First-principles data

When monoclinic As₃Bi₄Se [Pm, No. 6] is calculated with r2SCAN+rVV10 (remark: metallic, and in good metals electrons carry most of the heat), the bulk/shear modulus ratio is 2.74, the longitudinal sound velocity vL is 2.85 km s⁻¹, the transverse sound velocity is 1.41 km s⁻¹, the average sound velocity is 1.59 km s⁻¹, the Debye temperature is 156 K and the glass limit of κ_lat is 0.35 W m⁻¹ K⁻¹.

When triclinic C₁₆H₂₀Gd₂O₂₀S₂ [P-1, No. 2] is calculated with r2SCAN+rVV10, the enthalpy of formation is -1.02 eV atom⁻¹.

When tetragonal Cs₂CuF₆ [I4/mmm, No. 139] is calculated with r2SCAN+SOC, the orbital moment μL of Cu for spins parallel to the c axis is 0.051 Bohr magnetons and the Cu orbital moment for magnetization along the a axis is 0.016 Bohr magnetons.

We ran r2SCAN+rVV10 on rhombohedral Br₆Na₂SbTl [R3, No. 146] and found that its Br 4p PDOS per atom integrated over occupied states is 5.5 and its DOS-weighted average of E − E_VBM over occupied Br 4p states is -2.09 eV.